First-principles data

Calculations on AlGaPSb (R3m) with LDA yield a calculated band gap of 0.33 eV.